Relaxed structures from a DFT study of Cu on Si's site at the C core of the 90° Shockley partial in SiC (F-43m)

They can include metastable forms and reference structures, such as a clean host or a free molecule. Learned potentials proposed many of the starting structures, and made any amorphous part.

The defect in the dipole's cell (C288CuSi287, net moment 1 μB), relaxed in r2SCAN:
576
Lattice="15.0888 -15.1411 0.0158 16.9147 15.1411 -0.0209 0 0 12.3218" pbc="T T T"
C 8.447 -7.873 0.01
Si 15.611 -7.253 0.006
C 15.645 -5.363 0.007
C 20.923 -5.389 0.009
Si 22.696 -4.797 0.023
Si 6.6 -4.694 0.008
Si 17.432 -4.736 0.006
C 22.741 -2.919 0.025
C 27.826 -2.898 0.012
C 6.523 -2.803 0.004
C 12.196 -2.82 0.001
C 17.539 -2.847 0.006
Si 2.871 -2.197 0.009
Si 14.035 -2.195 0.005
Si 19.34 -2.228 0.001
C 2.612 -0.309 0.031
C 14.297 -0.312 0.007
Si 0.808 0.322 0.002
Si 16.099 0.323 -0.002
Si 6.05 0.36 0.016
C 16.284 2.212 0.002
C 11.073 2.347 -0.005
Si 18.088 2.84 0.001
Si 23.574 2.751 0.046
Si 12.826 2.901 0.003
C 18.158 4.731 0.003
C 23.561 4.688 0.014
C 12.868 4.768 0.008
Si 19.957 5.348 0.006
Si 25.361 5.342 -0.005
Si 14.63 5.38 0.005
C 9.339 7.243 0
C 19.969 7.249 0.001
C 14.635 7.259 0.007
Si 11.1 7.859 0.023
Si 16.4 7.889 0
Si 21.758 7.885 0.003
C 16.36 9.776 -0.004
C 21.731 9.788 -0.006
Si 12.817 10.366 0.009
Si 18.125 10.408 -0.009
C 18.026 12.298 -0.017
Si 14.458 12.915 -0.016
Si 10.915 0.502 0.14
C 11.072 9.727 0.052
Si 24.488 -2.295 0.164
C 25.072 -0.438 0.49
Si 8.814 0.505 1.166
C 26.514 -0.465 1.297
C 9.409 -2.73 1.448
C 13.054 -12.93 1.54
Si 14.817 -12.294 1.546
C 14.741 -10.405 1.546
C 20.032 -10.37 1.531
Si 11.146 -9.787 1.546
Si 16.508 -9.773 1.546
C 11.138 -7.875 1.543
C 16.491 -7.887 1.546
C 21.775 -7.886 1.54
Si 18.26 -7.257 1.546
Si 12.935 -7.247 1.546
C 18.287 -5.378 1.547
C 7.55 -5.296 1.544
C 12.968 -5.348 1.547
Si 9.368 -4.658 1.506
Si 14.773 -4.727 1.547
C 20.135 -2.893 1.548
Si 16.698 -2.204 1.544
Si 11.339 -2.149 1.527
C 22.163 -0.468 1.519
C 16.943 -0.319 1.531
Si 18.775 0.306 1.51
Si 30.166 0.318 1.508
C 3.261 2.227 1.531
C 13.65 2.222 1.543
C 18.973 2.195 1.532
C 8.45 2.318 1.466
Si 20.815 2.788 1.537
Si 26.305 2.765 1.531
Si 4.984 2.901 1.516
Si 10.202 2.948 1.526
Si 15.429 2.851 1.543
C 15.497 4.738 1.544
C 20.857 4.698 1.542
C 26.267 4.696 1.529
C 10.221 4.796 1.54
Si 6.698 5.399 1.509
Si 11.989 5.385 1.546
Si 17.278 5.367 1.542
C 22.672 7.247 1.544
C 17.291 7.259 1.541
Si 13.745 7.878 1.548
Si 19.072 7.888 1.539
C 13.707 9.757 1.548
C 19.04 9.785 1.534
Si 15.458 10.398 1.535
Si 20.82 10.429 1.532
C 15.362 12.285 1.521
Si 17.103 12.931 1.521
C 16.88 14.823 1.516
Si 23.544 -7.294 1.554
Si 7.547 -7.23 1.555
C 23.534 -5.446 1.565
Si 20.06 -4.77 1.551
Si 25.275 -4.818 1.627
C 3.822 -2.815 1.553
C 14.88 -2.835 1.55
Si 21.912 -2.319 1.566
Si 26.928 -2.311 1.557
Si 5.608 -2.145 1.566
C 5.335 -0.258 1.612
C 11.758 -0.297 1.591
Si 3.479 0.342 1.562
Si 13.503 0.33 1.561
C 24.474 2.195 1.604
Si 22.666 5.317 1.56
C 11.986 7.249 1.558
C 25.225 -2.962 1.714
Cu 24.071 0.119 2.032
C 9.093 -0.276 2.894
Si 8.601 -2.103 3.021
C 29.262 -0.331 3.005
Si 21.383 0.243 3.041
Si 27.387 0.282 2.968
Si 7.58 2.946 3.015
C 7.581 4.8 3.044
C 15.716 -12.927 3.085
Si 17.466 -12.288 3.09
C 12.056 -10.417 3.084
C 17.396 -10.405 3.086
Si 13.839 -9.78 3.085
Si 19.15 -9.765 3.082
C 8.445 -7.883 3.091
C 13.825 -7.885 3.085
C 19.13 -7.894 3.085
Si 15.609 -7.257 3.085
Si 20.894 -7.281 3.084
Si 10.239 -7.227 3.08
C 15.644 -5.367 3.086
C 20.898 -5.427 3.092
C 10.257 -5.3 3.069
Si 22.663 -4.855 3.104
Si 12.081 -4.701 3.086
Si 17.429 -4.739 3.087
Si 6.652 -4.638 3.09
C 22.653 -3.034 3.113
C 17.531 -2.852 3.085
C 27.831 -2.889 3.095
C 12.164 -2.803 3.097
C 6.645 -2.67 3.09
Si 2.864 -2.199 3.086
Si 14.024 -2.189 3.092
Si 19.322 -2.23 3.085
C 2.62 -0.308 3.085
C 14.298 -0.306 3.114
C 19.558 -0.343 3.062
Si 0.82 0.323 3.067
Si 10.866 0.348 3.093
Si 16.108 0.323 3.089
C 21.681 2.133 3.096
C 11.017 2.238 3.061
C 16.29 2.212 3.08
C 27.251 2.174 3.054
C 5.824 2.349 3.067
Si 18.095 2.837 3.075
Si 29.04 2.825 3.055
Si 12.792 2.857 3.078
C 12.847 4.738 3.085
C 18.164 4.732 3.078
C 23.562 4.657 3.112
Si 25.359 5.327 3.078
Si 9.343 5.399 3.075
Si 14.619 5.365 3.083
Si 19.963 5.35 3.079
C 14.627 7.248 3.085
C 9.337 7.252 3.085
C 19.979 7.259 3.077
Si 11.103 7.854 3.101
Si 16.395 7.883 3.08
Si 21.774 7.9 3.079
C 11.081 9.711 3.125
C 16.356 9.771 3.075
C 21.762 9.826 3.072
Si 12.817 10.367 3.091
Si 18.122 10.405 3.071
C 18.021 12.295 3.061
Si 14.453 12.921 3.051
Si 6.014 0.499 3.214
Si 23.561 2.687 3.162
Si 24.314 -2.322 3.291
C 23.724 -0.544 3.933
Si 8.107 0.51 4.251
C 22.242 -0.526 4.485
C 26.705 -0.378 4.541
C 13.041 -12.936 4.617
Si 14.811 -12.3 4.624
C 14.736 -10.41 4.626
C 20.03 -10.367 4.631
Si 11.152 -9.778 4.625
Si 16.505 -9.776 4.626
C 11.141 -7.871 4.62
C 16.487 -7.89 4.626
C 21.777 -7.885 4.624
Si 18.257 -7.261 4.625
Si 23.546 -7.288 4.642
Si 7.545 -7.233 4.631
Si 12.936 -7.247 4.623
C 12.971 -5.351 4.622
C 18.28 -5.384 4.628
C 7.549 -5.301 4.629
Si 20.051 -4.779 4.63
Si 9.364 -4.662 4.621
Si 14.774 -4.73 4.625
C 20.113 -2.91 4.634
C 3.805 -2.834 4.62
C 14.883 -2.841 4.626
C 9.402 -2.734 4.619
Si 21.874 -2.35 4.638
Si 26.946 -2.269 4.63
Si 16.695 -2.206 4.625
Si 5.573 -2.146 4.626
C 16.94 -0.321 4.624
Si 3.417 0.333 4.644
Si 13.439 0.341 4.65
Si 18.746 0.31 4.606
Si 30.148 0.312 4.565
C 3.255 2.227 4.62
C 13.639 2.223 4.623
C 18.956 2.199 4.618
C 8.44 2.319 4.55
Si 15.427 2.847 4.619
Si 20.787 2.806 4.618
Si 26.34 2.811 4.629
Si 4.98 2.907 4.619
Si 10.196 2.901 4.6
C 15.495 4.736 4.622
C 20.846 4.71 4.622
C 26.284 4.713 4.615
C 10.216 4.767 4.611
Si 22.655 5.325 4.636
Si 6.7 5.396 4.596
Si 11.983 5.374 4.627
Si 17.278 5.363 4.619
C 11.984 7.241 4.638
C 17.289 7.255 4.619
C 22.668 7.25 4.622
Si 13.745 7.871 4.626
Si 19.071 7.883 4.617
C 13.71 9.748 4.624
C 19.035 9.778 4.61
Si 15.457 10.398 4.613
Si 20.814 10.419 4.61
C 15.361 12.289 4.596
Si 17.104 12.931 4.597
C 16.884 14.824 4.579
C 23.542 -5.436 4.652
Si 25.294 -4.824 4.684
C 25.27 -2.973 4.739
Si 11.295 -2.152 4.652
C 5.162 -0.284 4.68
C 11.577 -0.268 4.696
C 24.566 2.14 4.741
Si 24.967 0.263 4.997
C 7.825 -0.284 5.962
C 10.271 -5.326 6.149
Si 8.318 -2.138 6.093
C 19.613 -0.343 6.12
C 29.355 -0.337 6.118
Si 21.476 0.246 6.077
Si 27.56 0.263 6.075
C 21.688 2.149 6.142
C 5.875 2.254 6.144
Si 29.046 2.831 6.148
Si 7.589 2.932 6.103
C 7.58 4.787 6.13
C 18.026 12.297 6.142
Si 14.465 12.909 6.139
C 15.711 -12.927 6.166
Si 17.46 -12.287 6.17
C 12.056 -10.413 6.166
C 17.396 -10.4 6.167
Si 13.838 -9.777 6.167
Si 19.149 -9.746 6.163
C 8.444 -7.88 6.172
C 13.823 -7.883 6.166
C 19.137 -7.873 6.165
Si 15.608 -7.255 6.167
Si 20.906 -7.259 6.165
Si 10.242 -7.238 6.161
C 15.642 -5.365 6.168
C 20.925 -5.387 6.172
Si 22.699 -4.792 6.19
Si 6.6 -4.695 6.168
Si 12.09 -4.714 6.162
Si 17.428 -4.737 6.168
C 22.75 -2.909 6.196
C 27.839 -2.913 6.165
C 6.523 -2.804 6.164
C 12.194 -2.822 6.162
C 17.529 -2.848 6.169
Si 2.871 -2.197 6.168
Si 14.032 -2.196 6.166
Si 19.324 -2.227 6.164
C 2.613 -0.31 6.19
C 14.295 -0.313 6.167
Si 0.809 0.321 6.16
Si 16.095 0.322 6.156
Si 6.05 0.359 6.177
C 16.282 2.211 6.161
C 27.27 2.159 6.156
C 11.074 2.347 6.155
Si 18.086 2.839 6.157
Si 23.542 2.755 6.219
Si 12.826 2.901 6.163
C 18.157 4.731 6.161
C 23.55 4.681 6.182
C 12.868 4.768 6.168
Si 19.955 5.349 6.162
Si 25.353 5.332 6.158
Si 9.345 5.385 6.15
Si 14.631 5.38 6.164
C 9.34 7.239 6.162
C 19.968 7.249 6.159
C 14.634 7.258 6.166
Si 11.102 7.854 6.182
Si 16.4 7.888 6.16
Si 21.757 7.883 6.16
C 11.077 9.717 6.208
C 16.36 9.776 6.154
C 21.73 9.787 6.152
Si 12.822 10.358 6.165
Si 18.125 10.408 6.15
Si 24.518 -2.314 6.329
Si 10.916 0.501 6.3
C 25.075 -0.494 6.795
Si 8.815 0.504 7.327
C 26.599 -0.49 7.483
C 9.409 -2.731 7.609
C 8.451 2.318 7.627
C 13.056 -12.933 7.7
Si 14.817 -12.295 7.706
C 14.741 -10.405 7.706
C 20.032 -10.37 7.692
Si 11.134 -9.801 7.707
Si 16.508 -9.772 7.707
C 11.131 -7.884 7.704
C 16.492 -7.886 7.706
C 21.776 -7.886 7.701
Si 12.931 -7.252 7.707
Si 18.262 -7.253 7.706
Si 23.546 -7.296 7.714
Si 7.545 -7.228 7.714
C 12.965 -5.351 7.708
C 18.29 -5.372 7.707
C 23.541 -5.449 7.725
C 7.549 -5.295 7.705
Si 20.065 -4.757 7.71
Si 9.367 -4.659 7.667
Si 14.77 -4.729 7.709
C 20.145 -2.874 7.707
C 3.821 -2.815 7.713
C 14.876 -2.836 7.713
Si 21.92 -2.277 7.722
Si 26.963 -2.328 7.716
Si 16.691 -2.205 7.707
Si 5.608 -2.145 7.727
Si 11.338 -2.149 7.689
C 22.165 -0.387 7.663
C 16.932 -0.319 7.696
Si 3.478 0.341 7.723
Si 13.504 0.33 7.723
Si 18.754 0.309 7.672
Si 30.175 0.314 7.664
C 3.262 2.227 7.692
C 13.651 2.222 7.705
C 18.962 2.197 7.695
Si 26.27 2.731 7.702
Si 20.797 2.802 7.697
Si 4.984 2.901 7.677
Si 10.202 2.947 7.687
Si 15.43 2.851 7.705
C 15.497 4.738 7.705
C 20.849 4.708 7.703
C 26.246 4.67 7.692
C 10.221 4.795 7.701
Si 22.655 5.331 7.72
Si 6.698 5.399 7.67
Si 11.99 5.383 7.708
Si 17.278 5.367 7.703
C 11.987 7.246 7.72
C 17.291 7.259 7.702
C 22.668 7.254 7.704
Si 13.746 7.876 7.709
Si 19.072 7.888 7.699
C 13.71 9.753 7.709
C 19.039 9.785 7.694
Si 15.459 10.396 7.696
Si 20.819 10.429 7.692
C 15.366 12.282 7.681
Si 17.106 12.93 7.681
C 16.886 14.821 7.674
Si 25.289 -4.835 7.787
C 5.334 -0.258 7.773
C 11.759 -0.298 7.752
C 24.384 2.111 7.806
C 25.261 -2.992 7.874
Si 23.912 0.236 8.031
C 9.093 -0.276 9.055
Si 27.418 0.272 9.108
C 15.717 -12.927 9.245
C 12.055 -10.417 9.244
C 17.397 -10.404 9.246
Si 13.838 -9.78 9.245
Si 19.151 -9.763 9.242
C 13.825 -7.885 9.245
C 19.132 -7.891 9.245
Si 15.609 -7.256 9.246
Si 20.896 -7.277 9.243
Si 10.238 -7.226 9.241
C 15.645 -5.366 9.247
C 20.903 -5.42 9.249
C 10.257 -5.299 9.23
Si 12.081 -4.701 9.248
Si 17.431 -4.736 9.247
C 17.533 -2.849 9.246
Si 2.863 -2.2 9.247
Si 19.324 -2.226 9.244
Si 8.601 -2.102 9.181
C 2.62 -0.308 9.247
C 19.55 -0.338 9.227
C 29.286 -0.333 9.165
Si 0.819 0.322 9.229
Si 21.346 0.266 9.193
C 11.017 2.238 9.223
C 16.29 2.212 9.245
C 27.252 2.171 9.211
C 5.824 2.349 9.228
Si 18.093 2.839 9.241
Si 29.039 2.825 9.212
Si 7.58 2.945 9.176
Si 12.792 2.857 9.24
C 12.847 4.738 9.247
C 18.163 4.734 9.242
C 7.581 4.799 9.204
Si 25.355 5.335 9.238
Si 9.344 5.398 9.236
Si 14.62 5.365 9.245
Si 19.961 5.354 9.244
C 14.627 7.248 9.248
C 9.339 7.251 9.246
C 19.979 7.262 9.24
Si 16.395 7.883 9.242
Si 21.772 7.906 9.241
C 16.356 9.772 9.238
C 21.761 9.829 9.233
Si 18.122 10.405 9.233
C 18.021 12.295 9.224
Si 14.462 12.919 9.214
Si 17.467 -12.288 9.251
C 8.444 -7.879 9.251
Si 22.668 -4.848 9.256
Si 6.651 -4.636 9.251
C 22.674 -3.022 9.255
C 27.845 -2.901 9.264
C 12.164 -2.803 9.259
C 6.644 -2.668 9.25
Si 14.024 -2.189 9.255
C 14.299 -0.306 9.278
Si 10.866 0.348 9.254
Si 16.108 0.324 9.256
C 21.665 2.155 9.259
Si 23.537 2.769 9.33
C 23.548 4.689 9.278
Si 11.105 7.851 9.266
C 11.087 9.705 9.293
Si 12.823 10.362 9.256
Si 24.354 -2.345 9.421
Si 6.013 0.499 9.375
C 23.847 -0.511 9.876
Si 8.107 0.51 10.412
C 22.321 -0.508 10.573
C 26.747 -0.367 10.684
Si 30.147 0.313 10.729
C 8.44 2.319 10.711
C 16.883 14.825 10.745
C 13.044 -12.934 10.775
Si 14.813 -12.299 10.783
C 14.738 -10.408 10.786
C 20.031 -10.366 10.791
Si 11.156 -9.773 10.784
Si 16.507 -9.775 10.786
C 11.144 -7.867 10.78
C 16.49 -7.888 10.787
C 21.778 -7.883 10.784
Si 18.26 -7.257 10.785
Si 23.547 -7.286 10.8
Si 7.545 -7.228 10.792
Si 12.939 -7.244 10.784
C 18.286 -5.378 10.787
C 23.543 -5.432 10.808
C 7.549 -5.298 10.79
C 12.973 -5.349 10.783
Si 20.059 -4.771 10.787
Si 25.294 -4.817 10.847
Si 9.365 -4.66 10.782
Si 14.776 -4.728 10.786
C 20.133 -2.897 10.786
C 3.805 -2.833 10.782
C 14.887 -2.839 10.788
C 9.402 -2.732 10.78
Si 21.903 -2.336 10.777
Si 26.951 -2.261 10.787
Si 11.295 -2.151 10.813
Si 16.7 -2.205 10.788
Si 5.573 -2.146 10.787
C 5.161 -0.284 10.842
C 16.949 -0.319 10.792
Si 3.417 0.333 10.806
Si 13.438 0.342 10.813
Si 18.759 0.312 10.778
C 3.255 2.227 10.781
C 13.639 2.224 10.785
C 18.96 2.201 10.786
Si 15.427 2.848 10.783
Si 20.791 2.81 10.79
Si 26.349 2.824 10.778
Si 4.98 2.907 10.78
Si 10.196 2.902 10.761
C 15.495 4.736 10.785
C 20.847 4.714 10.79
C 26.287 4.723 10.772
C 10.217 4.768 10.772
Si 22.653 5.343 10.802
Si 6.7 5.397 10.755
Si 11.984 5.374 10.79
Si 17.278 5.364 10.783
C 11.984 7.241 10.803
C 17.29 7.255 10.781
C 22.666 7.261 10.786
Si 13.745 7.872 10.791
Si 19.071 7.884 10.78
C 13.71 9.749 10.793
C 19.035 9.778 10.773
Si 15.458 10.399 10.778
Si 20.814 10.42 10.772
C 15.361 12.29 10.765
Si 17.105 12.932 10.762
C 25.267 -2.96 10.901
C 11.577 -0.267 10.857
C 24.569 2.16 10.864
Si 25.001 0.291 11.055
C 7.825 -0.284 12.122
Si 21.576 0.243 12.233
Si 27.548 0.292 12.228
C 15.71 -12.926 12.328
Si 17.46 -12.286 12.331
C 12.063 -10.405 12.325
C 17.396 -10.399 12.328
Si 13.843 -9.773 12.327
Si 19.149 -9.746 12.324
C 13.827 -7.879 12.326
C 19.136 -7.874 12.326
Si 20.905 -7.261 12.325
Si 10.245 -7.233 12.321
C 10.273 -5.323 12.31
Si 12.092 -4.711 12.323
Si 8.318 -2.137 12.254
C 19.658 -0.346 12.283
C 29.341 -0.332 12.289
C 21.72 2.143 12.307
C 27.282 2.18 12.308
C 5.875 2.255 12.305
Si 29.055 2.84 12.304
Si 7.589 2.933 12.263
C 7.58 4.788 12.29
Si 9.345 5.388 12.311
